Computed values

Task: estimate the WC result for Zn5SeTe4 (I-4) (remark: doubtful: it includes the strain energy of another functional's geometry).
Answer: enthalpy of formation -0.45 eV/atom

Task: estimate the PET-OMat-S (machine-learned potential) result for TiPdAl (P6₃/mmc, no. 194).
Answer: enthalpy of formation -0.69 eV/atom

Task: estimate the r2SCAN meta-GGA result for Sc₂HfN₃ (P-3m1, no. 164).
Answer: enthalpy of formation -2.21 eV/atom

Task: estimate the PET-OMat-S (machine-learned potential) result for Nb₂Sn₃S₂Se₈ (P3m1, no. 156) (remark: doubtful: it includes the strain energy of another functional's geometry).
Answer: enthalpy of formation -0.49 eV/atom

Task: estimate the DFT (PBEsol) result for Zr2MoAg (P4/mmm).
Answer: enthalpy of formation -0.12 eV/atom

Task: estimate the PET-OMat-S (machine-learned potential) result for CaLa₅S₈ (I-4, no. 82).
Answer: enthalpy of formation -2.18 eV/atom

Experimentally, InSb (F-43m) has a formation enthalpy of -30.5 kJ/mol (cubic, 298 K).
Task: estimate the RPA@r2SCAN result for zinc-blende indium monoantimonide.
Answer: enthalpy of formation -0.17 eV/atom

Q: What does BEEF-vdW give for CaCu₃Si₂ (C2/m, no. 12) (remark: doubtful: it includes the strain energy of another functional's geometry)?
A: The enthalpy of formation is -0.24 eV/atom.

Task: estimate the r2SCAN+rVV10 result for HfTaMoS₆ (R3, no. 146).
Answer: enthalpy of formation -1.29 eV/atom

Task: estimate the r2SCAN meta-GGA result for PbCu2O3 (Cmmm).
Answer: enthalpy of formation -0.78 eV/atom

Q: What does r2SCAN+D3(BJ) give for InSbSeTe₂ (R-3m, no. 166) (R-3m order with 0% unlike pairs)?
A: The enthalpy of formation is -0.32 eV/atom.

Task: estimate the PET-MAD-S 1.6 (machine-learned potential) result for PbSi₄C₄Sn (Cm, no. 8).
Answer: enthalpy of formation 0.50 eV/atom